| formula | space group | theory | remark | effective mass of electrons [m₀] |
|---|---|---|---|---|
| GeBi₂Sb₂Te₇ | P3̄m1, trigonal | rVV10 | doubtful: the gap is so narrow that the bands may be inverted | 0.10 |